Computed values

r2SCAN run on amorphous oxide of In and Ga in the atomic ratio 1:1, O atom (bonded to 1 In and 2 Ga; 2.96 Å from the defect) at an O vacancy (charge 0; the missing O was bonded to 3 Ga; nearest metals Ga at 1.5 Å, Ga at 1.7 Å, Ga at 2.5 Å, In at 3.0 Å and Ga at 3.3 Å) (remark: not checked against measurements; a learned potential made the glass; with the core hole its sign may differ) finished: initial-state O 1s core-level shift (CLS) from the mean O binding energy in the defect-free film = -0.03 eV, O 1s binding energy shift without final-state effects, relative to the same atom in the absence of the defect = -0.12 eV
a mean-field microkinetic model on rev-vdW-DF2 (worse than guessing on published processes) run on Ru-on-Ru(0001) thermal ALD with (dmbd)Ru(CO)3 dosed first, HI second and H2 third, doses: 10 Pa for 2 s then 100 Pa for 10 s then 100 Pa for 10 s, with 5 s purges, dmbd: 2,3-dimethylbutadiene (remark: this model missed its lab check; the model has no sink for the precursor's carbon, so any that stays limits growth; no growth of Ru, with solid C favoured; that may be false, as this functional puts deposition too far uphill; not yet steady) finished: net Ru gain per ALD cycle at a substrate temperature of 100 °C = 0.00 atoms/nm²
r2SCAN+rVV10 run on (2×1) Si(001) with H termination everywhere else, band of the antisymmetric stretch of H bonded to B and Si (mixed with the symmetric stretch of H bonded to B and Si; one mode per cell) at the reacting site after the step B2H6(g) → BH3* + BH3(g) (at the two atoms of one dimer (bare Si and bare Si)), 2.4 nm² cell (remark: the product may have lower forms) finished: assigned motion's contribution to the vibrational band = 55 %
HSE06 ΔSCF on r2SCAN+rVV10 geometries run on bare a-InGaZnO4, Si atom (in Cl5Si2; bonded to 2 Cl and Si, and to O of the surface) of reacted Si2Cl6 (split into Cl5Si2 (on O and Zn) and Cl (on Ga)), coverage 0.86 per nm² (remark: not checked against measurements; one small patch, and a learned potential made the glass; other products may be lower) finished: Si 2p3/2 binding energy shift relative to Si bonded to 3 Cl and Si in gas-phase Si2Cl6 = -0.89 eV
r2SCAN run on amorphous In-Ga-Zn oxide (In:Ga:Zn = 5:1:3), O atom (neighbours Zn at 1.98 Å (which has 4 O), In at 2.18 Å (5 O), In at 2.23 Å (6 O), In at 2.29 Å (5 O); 2.73 Å from the defect) at an O vacancy holding one H (charge 0; as H on metal; the missing O was bonded to 2 In, 1 Ga and 1 Zn; nearest metals In at 2.0 Å, In at 2.0 Å, In at 2.6 Å, In at 3.3 Å and Ga at 3.5 Å) (remark: a learned potential made the glass; the structure isn't a minimum in HSE06; it may ionize in a larger cell; this form is never the stable one in HSE06) finished: atomic s spin population ρs in the PAW sphere = 0.011 electrons, atomic p spin population (PAW sphere) = 0.050 electrons
CCSD(T)//PBE0-D3(BJ) run on gas-phase reaction Al(CH3)2I → Al(CH3)2 + I (remark: not checked against measurements) finished: reaction enthalpy at 298 K = 363.9 kJ mol⁻¹
HISS run on interstitial H in amorphous In-Ga-Zn-O with an In:Ga:Zn atomic ratio of 4:1:1, mean over samples, Fermi level at the conduction band minimum, against ½H2 (remark: a learned potential made the glass; the activation energy is too high, to judge by measurements) finished: sum of the lowest formation energy and the long-range migration barrier, charge +1 = 0.36 eV
B3LYP-D4/C-PCM run on the aqueous cleavage of the Ga-P bond of Ga(OH)2(H2O)-PH2 (a cluster model of GaP) by OH⁻, 1 further explicit water, etchant at 1 mol/L, hydrolysis (remark: this method missed its lab check; the metal has fewer neighbors than in many solids, so may react far more easily than its film; the metal may hold too few waters; with so few waters the separated reactants lie too high, so the etchant seems too reactive; ωB97M-V's barriers on metals are below measured ones) finished: ΔG at 25 °C from the lower to the upper of the two points defining the ωB97M-V barrier = 118.8 kJ mol⁻¹
r2SCAN run on zinc-blende InP [F-43m], V on In's site, neutral, 2 unpaired electrons finished: V–P interatomic distance (4 closest P neighbours) = 2.41 Å, V–P stretching force constant for the 4 nearest P neighbors = 6.1 eV/Å²
PBEsol run on Cl substituting for Si at the coincidence interface of C54 TiSi2(001) with Ti-terminated TiN(111), one solute atom per 1.38 nm², matched at 7:19 surface cells, rotated by 4.2°, TiN strained by -3.1% and -3.6%, with a the shortest axis and c the longest (remark: the same calculation in r2SCAN missed its lab check; an idealized interface, with no sites tried inside the TiN; the host has moments that may be an artifact; the interface was relaxed in a higher electronic state; the fracture surfaces are metastable; the conductor would break within itself first) finished: solute-induced change in the work of separation per solute atom in the Rice-Wang model, solute on the TiN side after fracture (negative = embrittling) = -2.42 eV
r2SCAN+rVV10 run on free-standing (100) slab of polar orthorhombic (Pca21) HfO2 with 6 cation layers, polar axis c, with 1 HCl taken up on each face per 25 Å² cell (remark: not checked against measurements) finished: cation layer 1–2 spacing change vs. bulk (layer 1 at surface, avg. of both sides) = 0.6 %, cation layer 2–3 spacing change vs. bulk (layer 1 at surface, avg. of both sides) = 0.5 %, cation layer 3–4 spacing change vs. bulk (layer 1 at surface, avg. of both sides) = 0.3 %
HSE06-D3(BJ)//r2SCAN+rVV10 run on pristine (101) facet of anatase TiO2, reaction Ti* + 4 Hacac(g) → Ti vacancy holding 4 H + Ti(acac)4(g) at a top Ti atom (originally bonded to 5 O), 1.55 nm² cell (remark: r2SCAN+rVV10 missed its lab check on which materials etch) finished: net reaction energy per atom removed = -0.08 eV
PBE0-D3(BJ) run on gas-phase reaction TaCl2 → TaCl + Cl (remark: a ground state's spin is unsure; spin-orbit coupling is treated only roughly) finished: BDE_298 = 537.0 kJ mol⁻¹, molar reaction entropy Δ_rS_m at 298 K and 1 bar = 116 J/(mol K)
LDA run on a 5-layer stack of WS2 in AbA BcB CaC BcB CaC stacking, sites lettered from the bottom, anions in capitals (remark: not checked against measurements) finished: lattice constant (fixed at the monolayer value) = 3.131 Å, potential step (top vacuum minus bottom vacuum) = -159.4 mV, P_2D (out of plane, positive upward) = -1.411 pC/m
r2SCAN run on W [Im-3m], Cl interstitial, most stable site, Cl next to 4 W (remark: rough, from a coarse k-mesh) finished: trace of the relaxation volume tensor = 19.5 Å³
transition-state theory on ωB97M-V//r2SCAN+rVV10 run on amorphous Al2O3 with 7.2 OH per nm², reaction O-H* + HfCl4 → O-HfCl3* + HCl at a full inhibitor layer of aniline (bound by aniline + OH* → C6H6N* + H2O; 4.5 per nm²), less one molecule per cell,, 1.11 nm² cell, gas at 10 Pa (remark: not checked against measurements; a higher saddle may lie on the way; from a constrained structure, not a true saddle; one patch of a glass that a learned potential made; the slab has a lower form; with estimated vibrations) finished: Arrhenius parameter Ea for the rate constant from the adsorbed state at 250 °C = 1.06 eV, log10 of the forward rate constant from the adsorbed state (s⁻¹) at 250 °C = 2.9, log10 of the reaction probability per surface collision at 250 °C = 0.0
scalar-relativistic ωB97M-V run on isolated system of one neutral xenon atom and one neutral osmium atom, lowest electronic state found, classical scattering by the repulsive part of the potential, by centre-of-mass energy (remark: not checked against measurements) finished: transport cross-section σtr at E = 100 eV = 5.85 Å², transport cross-section σtr at E = 300 eV = 3.83 Å², transport cross-section σtr at E = 1000 eV = 2.21 Å², transport cross-section σtr at E = 3000 eV = 1.24 Å²
scalar-relativistic r2SCAN run on isolated system of one neutral oxygen atom and one neutral lead atom, lowest electronic state found finished: highest occupied molecular orbital energy at a separation of 0.2 Å = -2.21 eV, highest occupied molecular orbital energy at a separation of 0.25 Å = -2.37 eV, highest occupied molecular orbital energy at a separation of 0.3 Å = -2.05 eV, highest occupied molecular orbital energy at a separation of 0.35 Å = -2.12 eV, highest occupied molecular orbital energy at a separation of 0.4 Å = -3.15 eV, highest occupied molecular orbital energy at a separation of 0.45 Å = -3.16 eV
HSE06 run on oxygen vacancy near the interface of a HfO2/SiO2 bilayer on (001)-oriented Si0.75Ge0.25 strained to the lattice parameter of Si, 2.2 Å into the amorphous SiO2 from interface 1, the upper (001) face of Si0.75Ge0.25 against SiO2, at a site bonded to 2 Si (remark: one site in one model) finished: spin-only total magnetic moment of the supercell, charge state 0 = 0.00 Bohr magnetons, shortest Si–Si internuclear distance across the vacancy with defect charge q = 0 = 2.51 Å
RPBE//rev-vdW-DF2 run on the reaction CH3* → CH2* + H* on Si-terminated C54-TiSi2(111) (remark: not checked against measurements) finished: ΔrE for separately adsorbed species = 0.55 eV
r2SCAN run on Fe diffusion along the Σ5 (310)[001] symmetric tilt grain boundary in fcc Cu (remark: this method missed its lab check) finished: diffusion barrier of the Fe_CuV_Cu pair along [001] = 0.79 eV, diffusion barrier of the Fe_CuV_Cu pair along [1-30] = 1.01 eV, barrier to iron migration by an interstitial or interstitialcy mechanism along [001] = 0.72 eV, barrier to iron migration by an interstitial or interstitialcy mechanism along [1-30] = 0.96 eV
LAK on r2SCAN geometries run on In-Ga-Zn oxide (amorphous, 1:3:2 metal atomic ratio), O atom (bonded to 1 In, 1 Ga and 1 Zn; 3.29 Å from the defect) at an O vacancy holding two H (charge +2; as one H on metal and a hydroxyl; the missing O was bonded to 1 In, 1 Ga and 2 Zn; nearest metals Ga at 1.7 Å, Zn at 2.1 Å, Zn at 2.3 Å, In at 2.8 Å and Ga at 3.5 Å) (remark: such values missed their lab check; a learned potential made the glass) finished: electric quadrupole coupling constant C_Q of the O-17 nucleus = 4.75 MHz
r2SCAN with HSE06 band edges run on cubic diamond (C), Mn interstitial, in the growth that favours it most, with chemical potentials relative to the elements of -0.31 eV for Mn (remark: a lower state may be missing; an unsure finite-size correction; not checked against measurements) finished: formation energy E_f of the defect with charge +2 for a Fermi level at the top of the valence band = 13.69 eV
r2SCAN run on Al1 Ge1 Sc1 [Cmcm], r2SCAN structure, axes a < c < b finished: ballistic conductance per unit area across the (111) plane = 0.422 ×10¹⁵ S/m²